{"formula": "Nb2MoReS8", "sg": "Pmm2, #25", "case": "uniaxially strained by +0.8% along [100]", "xc": "PBE+D3(BJ)", "density of states within about 0.4 eV of the Fermi level [states/eV per atom]": 0.245, "energy relative to the unstrained cell [meV/atom]": 0.613, "uniaxial stress, positive in tension [GPa]": 1.567}
{"formula": "Hf5Zr2C7", "sg": "I4/mmm", "case": "-3% biaxial strain in the (001) plane", "xc": "PBEsol", "density of states within about 0.4 eV of the Fermi level [states/eV per atom]": 0.149, "energy relative to the unstrained cell [meV/atom]": 46.38, "mean in-plane stress, positive in tension [GPa]": -21.34}
{"formula": "FeWN2", "sg": "P-6m2, #187", "case": "shear strain of +2.25% between the [11-20] and [0001] directions", "xc": "PBEsol", "density of states within about 0.4 eV of the Fermi level [states/eV per atom]": 0.550, "largest spin moment on one atom [μB]": 2.393, "energy relative to the unstrained cell [meV/atom]": 0.474, "shear stress [GPa]": 1.006}
{"formula": "Co5Pt3Pd2", "sg": "P2/m, #10", "case": "FM", "xc": "PBEsol", "density of states within about 0.4 eV of the Fermi level [states/eV per atom]": 1.207, "spin polarisation near the Fermi level [%]": -61.69, "largest spin moment on one atom [μB]": 1.839}
{"formula": "ScFeGe", "sg": "P-62m, #189", "case": "nonmagnetic calculation", "xc": "PBEsol", "density of states within about 0.4 eV of the Fermi level [states/eV per atom]": 0.848}
{"formula": "α-Ta5Si3", "sg": "I4/mcm", "xc": "LDA", "density of states within about 0.4 eV of the Fermi level [states/eV per atom]": 0.377}
{"formula": "Ru2NiAl3", "sg": "Pmmm, #47", "xc": "PBEsol", "density of states within about 0.4 eV of the Fermi level [states/eV per atom]": 0.373}
{"formula": "VTi3Si8", "sg": "Pmm2, #25", "xc": "RPBE", "density of states within about 0.4 eV of the Fermi level [states/eV per atom]": 0.405}
{"formula": "WHf2SiO8", "sg": "Imm2, #44", "xc": "PBE", "density of states within about 0.4 eV of the Fermi level [states/eV per atom]": 0.324}
{"formula": "LiTi8O13", "sg": "R-3, #148", "case": "at 4 GPa", "xc": "PBE", "density of states within about 0.4 eV of the Fermi level [states/eV per atom]": 0.287}
{"formula": "Al3B5N8", "sg": "P3m1, #156", "xc": "PBE+D3", "density of states within about 0.4 eV of the Fermi level [states/eV per atom]": 0.170}
{"formula": "delta′-niobium nitride", "xc": "PBEsol", "density of states within about 0.4 eV of the Fermi level [states/eV per atom]": 0.318}
{"formula": "Mg5Hg", "sg": "P2/m, #10", "xc": "LDA (VWN)", "density of states within about 0.4 eV of the Fermi level [states/eV per atom]": 0.359}
{"formula": "LaFe4Sb12", "sg": "Im-3, #204", "case": "+2.25% biaxial strain in (111), no Poisson relaxation", "xc": "PW91", "density of states within about 0.4 eV of the Fermi level [states/eV per atom]": 0.375}
{"formula": "CoPtNi2Si4", "sg": "P2_1/m, #11", "case": "+1.6% biaxial strain in (001), no Poisson relaxation", "xc": "PBE", "density of states within about 0.4 eV of the Fermi level [states/eV per atom]": 0.319, "energy relative to the unstrained cell [meV/atom]": 8.009, "mean in-plane stress, positive in tension [GPa]": 6.061}
{"formula": "tin", "sg": "Pm-3m, #221", "xc": "LDA", "density of states within about 0.4 eV of the Fermi level [states/eV per atom]": 0.526, "highest zone-centre vibration of the computed cell [cm⁻¹]": 111.7}
{"formula": "Nb2ZrN3", "sg": "P2/m, #10", "xc": "r2SCAN", "density of states within about 0.4 eV of the Fermi level [states/eV per atom]": 0.411}
{"formula": "HfZrN2", "sg": "C2/m, #12", "xc": "LAK", "density of states within about 0.4 eV of the Fermi level [states/eV per atom]": 0.298}
{"formula": "Al8C3N4", "sg": "R-3m, #166", "xc": "PBE", "density of states within about 0.4 eV of the Fermi level [states/eV per atom]": 0.094}
{"formula": "Ge2Sn", "sg": "P3m1, #156", "case": "(0001) biaxial strain, ε = -2.25%", "xc": "LDA", "density of states within about 0.4 eV of the Fermi level [states/eV per atom]": 0.168}
{"formula": "Cu3O4", "sg": "Fd-3m, #227", "case": "with the lattice vectors of Co3O4", "xc": "AM05", "density of states within about 0.4 eV of the Fermi level [states/eV per atom]": 0.948, "largest spin moment on one atom [μB]": 0.000}
{"formula": "Sr5Si3", "sg": "I4/mcm, #140", "xc": "PBEsol", "remark": "doubtful", "density of states within about 0.4 eV of the Fermi level [states/eV per atom]": 0.486}
{"formula": "Nb2W2S7Se", "sg": "P3m1, #156", "case": "[1-100] axis strained by +3%, remaining dimensions unchanged", "xc": "LDA", "remark": "doubtful", "density of states within about 0.4 eV of the Fermi level [states/eV per atom]": 0.359}
{"formula": "tungsten diselenide", "sg": "Pa-3, #205", "xc": "rev-vdW-DF2", "density of states within about 0.4 eV of the Fermi level [states/eV per atom]": 1.148, "shear modulus (Hill average) [GPa]": 52.45, "Young's modulus (Hill average) [GPa]": 138.6, "energy relative to the trigonal prismatic (2H) structure [meV/atom]": 640.9, "Poisson's ratio (Hill average)": 0.321, "longitudinal speed of sound in a polycrystal [km/s]": 4.582, "observed": "WSe2 (P63/mmc): Young's modulus = 258.6 GPa (monolayer)"}
{"formula": "PtNiSi2", "sg": "Pm, #6", "xc": "PBE", "density of states within about 0.4 eV of the Fermi level [states/eV per atom]": 0.288}
{"formula": "Pb3Ge13", "sg": "P3m1, #156", "case": "shear strain of +2.25% between the [1-100] and [0001] directions", "xc": "PBE", "density of states within about 0.4 eV of the Fermi level [states/eV per atom]": 0.183, "energy relative to the unstrained cell [meV/atom]": 0.975, "shear stress [GPa]": 0.506}
{"formula": "Zr8C3N5", "sg": "C2/m, #12", "case": "ordered, space group C2/m, 54% unlike pairs", "xc": "r2SCAN+rVV10", "density of states within about 0.4 eV of the Fermi level [states/eV per atom]": 0.260, "energy relative to the Cm order [meV/atom]": -11.12}
{"formula": "W3MoB8", "sg": "P3m1, #156", "xc": "LDA", "density of states within about 0.4 eV of the Fermi level [states/eV per atom]": 0.281}
{"formula": "TaMo3S7Te", "sg": "Cm, #8", "case": "(100) biaxial strain, ε = -1%", "xc": "PBE+D3(BJ)", "remark": "doubtful", "density of states within about 0.4 eV of the Fermi level [states/eV per atom]": 0.271}
{"formula": "WGeSi", "sg": "Pm, #6", "case": "(001) biaxial strain, ε = -1%", "xc": "PBE", "density of states within about 0.4 eV of the Fermi level [states/eV per atom]": 0.202, "energy relative to the unstrained cell [meV/atom]": 4.592, "mean in-plane stress, positive in tension [GPa]": -4.993}
{"formula": "vanadium monoxide", "sg": "I-4m2, #119", "case": "with the lattice vectors of FeO", "xc": "PBEsol+U", "density of states within about 0.4 eV of the Fermi level [states/eV per atom]": 0.379, "largest spin moment on one atom [μB]": 1.880}
{"formula": "PtNi7Ge2Si6", "sg": "Pm, #6", "case": "(010) biaxial strain, ε = +2.4%", "xc": "r2SCAN", "density of states within about 0.4 eV of the Fermi level [states/eV per atom]": 0.294}